Calculated properties

When monoclinic Au6CuPt2 (C2/m) is calculated with DFT-r2SCAN, the CIELAB lightness L* is 82, the CIELAB a* is 0.00, the yellowness (b*) is 5 and the chroma (C*ab) is 5.